1. ordered Ga₀.₅Al₀.₅N (space group R3m, #160), neutral nitrogen monovacancy (next to 3 Al and 1 Ga), 28-atom simulation cell: BLYP net spin magnetic moment per cell 0.983 Bohr magnetons, largest local spin magnetic moment μ_spin 0.181 Bohr magnetons
2. BaSr2Ti3O9 (space group P4/mmm), neutral O interstitial, 30-atom cell: PBEsol net spin magnetic moment per cell 1.999 Bohr magnetons
3. ZrO₂ (space group P4₂/nmc, #137), yttrium substitutional on zirconium, on 1 of 8 sublattice sites: PBEsol (remark: doubtful: the moment doesn't fit the electron count, so bands are partly filled on this k-mesh) net spin magnetic moment per cell 0.893 Bohr magnetons, largest local spin magnetic moment μ_spin 0.063 Bohr magnetons
4. ordered MoS₁.₂₅Se₀.₇₅ (space group P3m1, #156), neutral selenium-on-molybdenum antisite defect (site 4 of 4), 36-atom simulation cell: PBEsol (remark: doubtful) net spin magnetic moment per cell 0.166 Bohr magnetons, largest local spin magnetic moment μ_spin 0.051 Bohr magnetons
5. orthorhombic Co2C (space group Pnnm), N substituting for C, under +3.6% of biaxial strain in the (001) plane, 12.5% N: PBE net spin magnetic moment per cell 1.672 Bohr magnetons, largest local spin magnetic moment μ_spin 0.147 Bohr magnetons
6. diamond (C), neutral carbon self-interstitial, 32-atom simulation cell: PBE net spin magnetic moment per cell 2 Bohr magnetons, largest local spin magnetic moment μ_spin 0.249 Bohr magnetons
7. BaNa₂S₂ (space group P3̄m1, #164), phosphorus substitutional on sulfur, on 1 of 12 sublattice sites: PBE net spin magnetic moment per cell 1 Bohr magnetons, largest local spin magnetic moment μ_spin 0.642 Bohr magnetons
8. In₅NP₂As₂ (space group Cm, #8), neutral indium monovacancy (site 5 of 5), 30-atom simulation cell: r²SCAN (remark: doubtful) net spin magnetic moment per cell 0.391 Bohr magnetons, largest local spin magnetic moment μ_spin 0.115 Bohr magnetons
9. TiSiC2 (space group P63mc), neutral H interstitial, 32-atom cell: PBEsol (remark: doubtful) net spin magnetic moment per cell 0.003 Bohr magnetons, largest local spin magnetic moment μ_spin 0.001 Bohr magnetons
10. Sc3GaAlN5 (space group Cm), neutral Sc vacancy (site 3 of 3), 30-atom cell: LAK (remark: doubtful: the moment doesn't fit the electron count, so bands are partly filled on this k-mesh) net spin magnetic moment per cell 2.065 Bohr magnetons, largest local spin magnetic moment μ_spin 0.537 Bohr magnetons
11. MgHgIn₄S₈ (space group F4̄3m, #216), gold substitutional on mercury, on 1 of 4 sublattice sites: LDA (remark: doubtful: the moment doesn't fit the electron count, so bands are partly filled on this k-mesh) net spin magnetic moment per cell 0.514 Bohr magnetons, largest local spin magnetic moment μ_spin 0.086 Bohr magnetons
12. Sc2InN3 (space group P-3m1), Zn substituting for In, under +3% of biaxial strain in the (0001) plane ({111} on the underlying cubic axes), 1 in 4: r²SCAN (remark: doubtful) net spin magnetic moment per cell 0.472 Bohr magnetons, largest local spin magnetic moment μ_spin 0.048 Bohr magnetons
13. HfSF₂ (space group P4/mmm, #123), neutral fluorine monovacancy, 32-atom simulation cell: PBEsol net spin magnetic moment per cell 1 Bohr magnetons, largest local spin magnetic moment μ_spin 0.071 Bohr magnetons
14. 2H-SiC (space group P6₃mc, #186), indium substitutional on silicon, on 1 of 18 sublattice sites: PBE (remark: doubtful: the moment doesn't fit the electron count, so bands are partly filled on this k-mesh) net spin magnetic moment per cell 0.768 Bohr magnetons, largest local spin magnetic moment μ_spin 0.071 Bohr magnetons
15. Ga₇Te₁₀ (space group R32, #155), neutral gallium monovacancy (site 1 of 3), 34-atom simulation cell: optB88-vdW (remark: doubtful: the moment doesn't fit the electron count, so bands are partly filled on this k-mesh) net spin magnetic moment per cell 0.900 Bohr magnetons, largest local spin magnetic moment μ_spin 0.097 Bohr magnetons
16. α-quartz GeO₂, nitrogen substitutional on oxygen, 5.56% N substitution: PBE net spin magnetic moment per cell 1 Bohr magnetons, largest local spin magnetic moment μ_spin 0.884 Bohr magnetons
17. Ge3Si3N8 (space group Pm), neutral Si vacancy (site 1 of 3), 28-atom cell: PBEsol net spin magnetic moment per cell 4 Bohr magnetons, largest local spin magnetic moment μ_spin 0.591 Bohr magnetons
18. TiSi₂O₆ (space group C2, #5), phosphorus substitutional on oxygen (site 3 of 3), on 1 of 24 sublattice sites: LDA net spin magnetic moment per cell 1 Bohr magnetons, largest local spin magnetic moment μ_spin 0.868 Bohr magnetons
19. AlYO₃ (space group P3m1, #156), nitrogen substitutional on oxygen (next to 1 Al), 16.7% N substitution: PBE+D2 net spin magnetic moment per cell 1 Bohr magnetons, largest local spin magnetic moment μ_spin 0.419 Bohr magnetons
20. RbKH2 (space group R-3m), neutral Rb vacancy, 28-atom cell: PBE net spin magnetic moment per cell 1 Bohr magnetons, largest local spin magnetic moment μ_spin 0.029 Bohr magnetons
21. ordered LiCl₀.₅Br₀.₅ (space group P4/mmm, #123), neutral lithium self-interstitial, 32-atom simulation cell: PBE net spin magnetic moment per cell 1 Bohr magnetons, largest local spin magnetic moment μ_spin 0.059 Bohr magnetons
22. marcasite RuP₂, cobalt substitutional on ruthenium, on 1 of 8 sublattice sites: r2SCAN+rVV10 net spin magnetic moment per cell 1 Bohr magnetons, largest local spin magnetic moment μ_spin 0.776 Bohr magnetons
23. Sc₂H₃P₃O₉ (space group P6₃/m, #176), neutral hydrogen monovacancy, 34-atom simulation cell: r²SCAN net spin magnetic moment per cell 1 Bohr magnetons, largest local spin magnetic moment μ_spin 0.102 Bohr magnetons
24. TiMoS₄ (space group P6̄m2, #187), iron substitutional on molybdenum, on 1 of 4 sublattice sites: rev-vdW-DF2 net spin magnetic moment per cell 1.149 Bohr magnetons, largest local spin magnetic moment μ_spin 0.943 Bohr magnetons